DFT results

Task: estimate the PBEsol+D3(BJ)+SOC result for Ca<sub>2</sub>AsI (P3m1, no. 156) (shear strain of +1.12% between the [0001] and [1-100] directions).
Answer: calculated E<sub>g</sub> (direct) 1.997 eV

Task: estimate the LDA+U result for MnC18N5H16O4 (P-1) (+3% uniaxial strain along [001]) (remark: doubtful).
Answer: harmonic average of the effective mass of holes over crystal directions 2.178 m_0

Q: What does DFT-PBEsol give for Y<sub>6</sub>CoBiSb (P-6, no. 174) (remark: doubtful: the average over energy may be far from the value at the Fermi level itself, and can even change the other way)?
A: The electronic DOS in a window of about ±0.2 eV centered on the Fermi energy is 1.296 states/eV per atom.

Q: What does PET-OMat-S (machine-learned potential) give for LaPdIn2Si (I4mm) (+3.6% shear strain between [001] and [100])?
A: The strain energy per atom is 3.697 meV/atom and the shear stress σ<sub>s</sub> is 1.454 GPa.